Simulation summary

| Formula | System | Method | Remark | Result |
|---|---|---|---|---|
| SiClF2 adsorbed on Si-terminated CoSi2(111) | - | optB88-vdW//rev-vdW-DF2 | the same calculation in rev-vdW-DF2 missed its lab check | E_f (vs. HF(g), SiH4(g), HCl(g), H2(g)) -4.41 eV |
| amorphous InGaZnO4 | O atom (neighbours Ga at 1.82 Å (which has 4 O), Zn at 2.04 Å (5 O), In at 2.10 Å (5 O)), defect-free, quenched sample 5, 1 eV broadening, energy scale calibrated to ZnO's measured peak | r2SCAN with half a core hole | such values missed their lab check; a learned potential made the glass | O K-edge onset energy (σ = 0.25 Mb) 531.79 eV; O K-edge XAS intensity-weighted average energy (IWAE, 528–548 eV) 538.70 eV; 1st peak energy in O K-XANES (of 4 peaks) 533.5 eV; absorption peak position E_peak at the O K edge (peak 2 of 4) 535.5 eV; energy of the 3rd of 4 absorption maxima at the oxygen K edge 538.6 eV; oxygen K-edge absorption peak energy (4th of 4 peaks) 546.0 eV |
| the reaction Al(CH3)3* → Al(CH3)2* + CH3* on Al/Sc-terminated Al3Sc(111) precovered with 10.3 Sc per nm² | 1.16 nm² cell | RPBE//rev-vdW-DF2 | the surface itself rearranges; the program warned about an electronic state; the barrier may be too high, as the path starts above the reactants' lowest state | energy barrier for the surface reaction from the adsorbed initial state 0.81 eV |
| isolated neutral Cu–Xe atom pair | lowest-lying state found, classical elastic scattering, repulsive part of the interaction, vs. relative kinetic energy | scalar-relativistic PBE0 | not checked against measurements | momentum-transfer cross section at 100 eV 4.42 Å²; momentum-transfer cross section at 300 eV 2.83 Å²; momentum-transfer cross section at 1000 eV 1.59 Å²; momentum-transfer cross section at 3000 eV 0.839 Å² |